Calculated properties

With r2SCAN meta-GGA, we obtain for an O atom (bonded to 3 Ga; 3.14 Å from the defect) at an O vacancy (charge 0; the missing O was bonded to 3 Ga; nearest metals Ga at 1.5 Å, Ga at 1.7 Å, Ga at 2.2 Å, Ga at 3.3 Å and Ga at 3.5 Å) in amorphous Ga2O3 (remark: not checked against measurements; a learned potential made the glass; with the core hole its sign may differ) an initial-state oxygen 1s core-electron binding energy minus its mean value in the film without defects of 0.03 eV and a change in the atom's initial-state O 1s binding energy on introducing the defect of -0.04 eV.
Calculations on P on O's site in monoclinic HfO2 [P21/c] (on the O site with 3 Hf neighbours at a mean 2.08 Å, net spin 1 μB at charge +2 and 0 μB at charge +1, in a metastable form at charge +1) with HISS (remark: it has rearranged away from the named sites; one charge is never the lowest (negative U); the host also self-traps holes; from an extrapolated curve; such barriers missed their lab check, and real ones can be far lower) yield a classical hole-capture energy barrier from the crossing of the configuration-coordinate curves, initial charge +1 of 1.29 eV.
With RPBE + transition-state theory with r²SCAN vibrations, we obtain for the zirconium silicide Zr2Si [I4/mcm] (0.2 at.% excess Zr) (remark: the same calculation in r2SCAN missed its lab check on diffusion in compounds; a lower path may exist) a diffusion activation energy Q of Zr in the c direction at 300 °C (net atomic transport, not tracer) of 1.97 eV, a log10 of the mass-transport (non-tracer) diffusion coefficient of Zr along the c axis in cm²/s at 100 °C of -31.3, a log10 of the mass-transport (non-tracer) diffusion coefficient of Zr along the c axis in cm²/s at 300 °C of -21.8 and a log10 of the mass-transport (non-tracer) diffusion coefficient of Zr along the c axis in cm²/s at 400 °C of -19.3.
Calculations on Mn_2/ML-WS2 (ML = monolayer) with r²SCAN+rVV10 (remark: this method missed its lab check; reactions weren't searched for, so a lower one may exist) yield an energy of the configuration with broken surface bonds relative to the lowest-energy intact one of -2.28 eV.
Calculations on a Si dangling bond (backed by three C) near the interface of SiO2 on the polar faces of 4H-SiC (model 3) (0.7 Å into the 4H-SiC from interface 1, the Si face, (0001), of 4H-SiC against SiO2) with HSE06 hybrid DFT (remark: one site in one model; this method failed its lab check) yield a vertical +1 → 0 trap level referenced to the VBM of 4H-SiC of 2.28 eV, an E_rel (q: +1 → 0, after the vertical transition) of 0.74 eV, a vertical 0 → +1 trap level referenced to the VBM of 4H-SiC of 0.58 eV, an E_rel (q: 0 → +1, after the vertical transition) of 0.96 eV and a configuration-coordinate difference ΔQ between the +1 and 0 charge states of 1.9 amu^½ Å.
Calculations on gaseous WMe (name: methyltungsten) with ωB97M-V//ωB97X-D3(BJ) yield an energy change of the cation on relaxation from the neutral geometry of -0.14 eV and an anion relaxation energy (E_relaxed − E_neutral geometry) of 0.00 eV.
With RPBE at r²SCAN's lattice, we obtain for the F_O-H_i associate in hafnium zirconium oxide HfZrO4 [Pc] (polar orthorhombic phase, Hf and Zr in alternate (001) planes, charge -2, at a 3-fold site of O, C1 symmetry, local vibrational mode: the highest of 3) a vibrational wavenumber in the harmonic approximation using a cell with 96 sites and a single k point of 1711 cm^-1.
Calculations on the first transition state in the aqueous cleavage of the Y-O bond of Y(OH)2(H2O)-OSi(OH)3 (a cluster model of a silicate of Y) by HF2⁻ (3 further explicit waters, etchant at 1 mol/L, a path on which the metal first binds the new group; at this point: Y-F forms) with B3LYP-D4/C-PCM yield an Y-O bond distance (bond to the leaving group) of 2.179 Å, a magnitude of the imaginary wavenumber of 70 cm^-1, a length of the partially formed Y-F bond of 2.947 Å and an angle between the forming bond and the leaving-group bond of 77 degrees.